First-principles data

r2SCAN run on Ta2NbIn in P4/mmm, no. 123 finished: density of states within about 0.2 eV of the Fermi level = 0.519 states/eV per atom, Drude plasma energy (mean over directions) = 3.784 eV, Drude plasma energy (in the basal plane) = 4.086 eV, resistivity times mean free path, ρλ (mean over directions) = 16.82 10⁻¹⁶ Ω m², resistivity times mean free path, ρλ (in the basal plane) = 14.44 10⁻¹⁶ Ω m²
r2SCAN run on Ta2NbPt in Fm-3m, no. 225 finished: density of states within about 0.2 eV of the Fermi level = 0.926 states/eV per atom, mean Fermi velocity = 3.547 10⁵ m/s, Drude plasma energy (mean over directions) = 4.936 eV, resistivity times mean free path, ρλ (mean over directions) = 8.583 10⁻¹⁶ Ω m²
r2SCAN+rVV10 run on YRu2P2 in I4/mmm finished: density of states within about 0.2 eV of the Fermi level = 0.350 states/eV per atom
r2SCAN run on HfVSe4 in P2/m finished: density of states within about 0.2 eV of the Fermi level = 0.340 states/eV per atom, spin polarisation near the Fermi level = 61.81 %, largest spin moment on one atom = 1.471 μB
WC run on YPd in Cmcm, no. 63, +2.4% uniaxial strain along [010] finished: density of states within about 0.2 eV of the Fermi level = 0.708 states/eV per atom, mean Fermi velocity = 4.658 10⁵ m/s
HSE06 run on rocksalt GaP in Fm-3m, no. 225 finished: density of states within about 0.2 eV of the Fermi level = 0.433 states/eV per atom, mean Fermi velocity = 9.571 10⁵ m/s
BEEF-vdW run on VSe2 in P63mc, on the lattice of VS2 (remark: doubtful: it relaxed to a cell whose proportions differ from the given one's by over 8%) finished: density of states within about 0.2 eV of the Fermi level = 0.792 states/eV per atom
AM05 run on Sr3InO in Pm-3m, no. 221, +2% biaxial strain in the (001) plane finished: density of states within about 0.2 eV of the Fermi level = 0.891 states/eV per atom, energy relative to the unstrained cell = 1.420 meV/atom, mean in-plane stress, positive in tension = 0.571 GPa
HISS run on WPtAu in P4/nmm, no. 129 finished: density of states within about 0.2 eV of the Fermi level = 0.332 states/eV per atom
PBEsol run on ThCr2Si2-type BaRh2As2 in I4/mmm, no. 139 finished: density of states within about 0.2 eV of the Fermi level = 0.639 states/eV per atom
LDA run on Ca2Co3Au in R-3m, no. 166, +2% biaxial strain in the (10-10) plane finished: density of states within about 0.2 eV of the Fermi level = 0.883 states/eV per atom, spin polarisation near the Fermi level = -61.91 %, largest spin moment on one atom = 1.409 μB
PBEsol run on Ta2NbWRu2 in Cmmm, no. 65, +3% uniaxial strain along [001], other dimensions held finished: density of states within about 0.2 eV of the Fermi level = 0.687 states/eV per atom, energy relative to the unstrained cell = 15.67 meV/atom, uniaxial stress, positive in tension = 10.33 GPa
PBEsol run on CaAuCu in Imm2 finished: density of states within about 0.2 eV of the Fermi level = 0.362 states/eV per atom, shear modulus (Hill average) = 26.97 GPa, Young's modulus (Hill average) = 72.38 GPa, Poisson's ratio (Hill average) = 0.342, longitudinal speed of sound in a polycrystal = 3.642 km/s, transverse speed of sound in a polycrystal = 1.785 km/s
AM05 run on BaSrCu3O5 in Amm2, no. 38 finished: density of states within about 0.2 eV of the Fermi level = 0.334 states/eV per atom
OFR2 run on NaMoCl6 in R-3, no. 148, +3% uniaxial strain along [0001] finished: density of states within about 0.2 eV of the Fermi level = 0.652 states/eV per atom, spin polarisation near the Fermi level = 99.99 %, largest spin moment on one atom = 0.892 μB, energy relative to the unstrained cell = 0.782 meV/atom, uniaxial stress, positive in tension = 0.680 GPa
PBEsol run on HfZr2NbN4 in Pmmm finished: density of states within about 0.2 eV of the Fermi level = 0.333 states/eV per atom, shear modulus (Hill average) = 164.6 GPa, Young's modulus (Hill average) = 414.4 GPa, Poisson's ratio (Hill average) = 0.259, longitudinal speed of sound in a polycrystal = 7.369 km/s, transverse speed of sound in a polycrystal = 4.202 km/s
LDA (VWN) run on Mo3Al in Cmcm finished: density of states within about 0.2 eV of the Fermi level = 0.929 states/eV per atom
PBEsol run on HfNbCSb in P63mc finished: density of states within about 0.2 eV of the Fermi level = 0.325 states/eV per atom, shear modulus (Hill average) = 91.12 GPa, Young's modulus (Hill average) = 232.0 GPa, elastic constant C11 = 254.5 GPa, elastic constant C12 = 116.7 GPa, elastic constant C13 = 126.4 GPa
PBEsol run on MgZrZn in P4/nmm, no. 129, +3.6% biaxial strain in the (001) plane finished: density of states within about 0.2 eV of the Fermi level = 0.698 states/eV per atom, energy relative to the unstrained cell = 10.30 meV/atom, mean in-plane stress, positive in tension = 0.839 GPa
WC run on YAlB in Cmcm, no. 63, on the lattice of YAlC finished: density of states within about 0.2 eV of the Fermi level = 0.610 states/eV per atom
HSE06 run on CoIrGe2 in Pmn2_1, no. 31, -1% uniaxial strain along [010] (remark: doubtful: it relaxed to a cell whose proportions differ from the given one's by over 8%) finished: density of states within about 0.2 eV of the Fermi level = 0.243 states/eV per atom, energy relative to the unstrained cell = 1.106 meV/atom, uniaxial stress, positive in tension = -2.342 GPa
HSE06 run on Hf3ZrN2 in Amm2, no. 38, on the lattice of ZrTi3N2 finished: density of states within about 0.2 eV of the Fermi level = 0.308 states/eV per atom
PBEsol run on Ti4AuAsC2 in P-6m2, no. 187, on the lattice of Ti4AuAsN2 finished: density of states within about 0.2 eV of the Fermi level = 0.694 states/eV per atom
PBEsol run on RhRuAl2 in Fm-3m, on the lattice of RhCoAl2 finished: density of states within about 0.2 eV of the Fermi level = 0.267 states/eV per atom, mean Fermi velocity = 8.462 10⁵ m/s
HSE06 run on W6MoSn in Pm-3, no. 200 finished: density of states within about 0.2 eV of the Fermi level = 0.381 states/eV per atom, shear modulus (Hill average) = 115.6 GPa, Young's modulus (Hill average) = 306.1 GPa, elastic constant C11 = 582.7 GPa, elastic constant C12 = 141.9 GPa, elastic constant C44 = 72.80 GPa
LDA run on Hf2GaC in R-3m, no. 166 finished: density of states within about 0.2 eV of the Fermi level = 0.290 states/eV per atom, mean Fermi velocity = 6.185 10⁵ m/s
LDA run on TiNbAu in P4/nmm, +1.6% uniaxial strain along [100] finished: density of states within about 0.2 eV of the Fermi level = 0.924 states/eV per atom
PBEsol+SOC run on rocksalt HfN, +2.4% uniaxial strain along [111] finished: density of states within about 0.2 eV of the Fermi level = 0.296 states/eV per atom, mean Fermi velocity = 10.74 10⁵ m/s, energy relative to the unstrained cell = 6.562 meV/atom, uniaxial stress, positive in tension = 7.556 GPa
r2SCAN+SOC run on Pb3MgPtTe5 in R3m, no. 160 finished: density of states within about 0.2 eV of the Fermi level = 0.391 states/eV per atom
r2SCAN run on Zr5In3 in Cmmm finished: density of states within about 0.2 eV of the Fermi level = 0.844 states/eV per atom
PBEsol run on Y2NiZn in Amm2 finished: density of states within about 0.2 eV of the Fermi level = 0.883 states/eV per atom, mean Fermi velocity = 2.726 10⁵ m/s, shear modulus (Hill average) = 17.40 GPa, Young's modulus (Hill average) = 48.28 GPa, Poisson's ratio (Hill average) = 0.387, longitudinal speed of sound in a polycrystal = 3.975 km/s
r2SCAN run on RuIr2 in I4/mmm, no. 139, on the lattice of RuPt2 finished: density of states within about 0.2 eV of the Fermi level = 0.873 states/eV per atom, mean Fermi velocity = 6.293 10⁵ m/s, Drude plasma energy (mean over directions) = 8.764 eV, Drude plasma energy (in the basal plane) = 9.151 eV, Drude plasma energy (along c) = 7.934 eV, resistivity times mean free path, ρλ (mean over directions) = 4.832 10⁻¹⁶ Ω m²